DFT results

| formula | space group | system | theory | Cr off-centering distance d_off [angstrom] |
|---|---|---|---|---|
| diamond cubic Si | Fd-3m | Cr on Si's site, neutral, 2 unpaired electrons | DFT-r2SCAN | 0.00 |
| zinc-blende silicon carbide | - | chromium dopant on a silicon site (Cr_Si), neutral, 2 unpaired electrons | DFT-r2SCAN | 0.00 |